crystal	space group	case	theory	result
rhombohedral ZnSiPAs	R3m, #160	-	MS2	mean density of states in a window of roughly ±0.2 eV centred on E$_{F}$ 0.232 states/eV per atom; ⟨v$_{F}$⟩ 4.245 10⁵ m/s
L10 AuCu (110)	P4/mmm, #123	t$_{film}$ = 12.0 Å	LDA	mean density of states in a window of roughly ±0.2 eV centred on E$_{F}$ 0.356 states/eV per atom